DFT results

Crystal & Symmetry & Method & Energy of formation [eV per atom] \\
\hline
GaEu2O4 & I4/mmm & DFT-r2SCAN & -2.9 \\
Ru2LiCsO6 & P-31m & r²SCAN+rVV10 & -1.5 \\
AsCl9 & C2/c & r²SCAN+D3 & -0.4 \\
MgRa2TeO6 & Fm-3m & DFT-r2SCAN & -2.4 \\
Mn3BaLiN3 & P4/nmm & DFT-r2SCAN & -0.6 \\
PdNiH2 & P4/mmm & DFT-r2SCAN & 0.0 \\
W2FeBe3 & P63/mmc & DFT-PBE & -0.2 \\
Sc4GdN5 & C2/m & DFT-r2SCAN & -2.0 \\